DFT results

Formula & Symmetry & Functional & Result \\
\hline
monoclinic SnGe$_2$SiO$_8$ & C2/m & rigid-ion Morse (force field) & atomic volume 10 Å³/atom \\
Ga3AlP4 & Pmm2 & GW (G₀W₀@PBE) & calculated E$_{gap}$ 2.1 eV \\